Q: What does AMSET without the carriers' screening of phonons (r2SCAN's bands fitted to HSE06's, with spin-orbit coupling) give for monoclinic AgGaSeS [Cc]?
A: The μe (AMSET, 300 K) is 349 cm2/V·s, the AMSET power factor at 300 K and optimal electron doping is 3.1 μW/(cm K²), the thermoelectric power from AMSET for 10¹⁹ electrons/cm³ at 300 K is -101 uV/K, the peak dimensionless figure of merit for electron carriers at 300 K with an assumed phonon thermal conductivity κph is 0.09, the second-best-axis μn at 300 K computed with AMSET is 339 cm2/V·s and the polar optical phonon scattering rate of electrons in the pure crystal at 300 K is 28.8 per ps.

Q: What does AMSET in r2SCAN with spin-orbit coupling give for monoclinic ZrTe2O8 [C2/c] (temperature: 300, carriers: electrons, doping: 19)?
A: The μe (AMSET, 300 K) is 105 cm2/V·s, the thermoelectric power from AMSET for 10¹⁹ electrons/cm³ at 300 K is -166 uV/K and the AMSET power factor at 300 K and optimal electron doping is 3.9 μW/(cm K²).

Task: estimate the AMSET without the carriers' screening of phonons (r2SCAN's bands fitted to HSE06's, with spin-orbit coupling) result for rhombohedral ordered ZnSe0.75S0.25 [R3m].
Answer: μe (AMSET, 300 K) 383 cm2/V·s, AMSET power factor at 300 K and optimal electron doping 2.8 μW/(cm K²), thermoelectric power from AMSET for 10¹⁹ electrons/cm³ at 300 K -99 uV/K, peak dimensionless figure of merit for electron carriers at 300 K with an assumed phonon thermal conductivity κph 0.08, second-best-axis μn at 300 K computed with AMSET 392 cm2/V·s and polar optical phonon scattering rate of electrons in the pure crystal at 300 K 27.4 per ps

Task: estimate the AMSET without the carriers' screening of phonons (r2SCAN's bands fitted to HSE06's, with spin-orbit coupling) result for kesterite Cu2ZnSiS4.
Answer: μe (AMSET, 300 K) 273 cm2/V·s, AMSET power factor at 300 K and optimal electron doping 5.6 μW/(cm K²), thermoelectric power from AMSET for 10¹⁹ electrons/cm³ at 300 K -177 uV/K, peak dimensionless figure of merit for electron carriers at 300 K with an assumed phonon thermal conductivity κph 0.14, second-best-axis μn at 300 K computed with AMSET 328 cm2/V·s and polar optical phonon scattering rate of electrons in the pure crystal at 300 K 16.3 per ps